First-principles data

## Ca4ScAg5 (P4/mmm, tetragonal)
DFT-r2SCAN results
wavelength of the reflectance dip: 740 nm
reflectance R(λ_dip): 60 %

## LaNbB4 (P6/mmm, hexagonal)
DFT-r2SCAN results
wavelength of the reflectance dip: 530 nm
reflectance R(λ_dip): 53 %

## Sc3TaRh12 (P4/mmm, tetragonal)
DFT-r2SCAN results
wavelength of the reflectance dip: 430 nm
reflectance R(λ_dip): 51 %

## La3Pd4Cu2 (C2/m, monoclinic)
DFT-r2SCAN results
wavelength of the reflectance dip: 660 nm
reflectance R(λ_dip): 43 %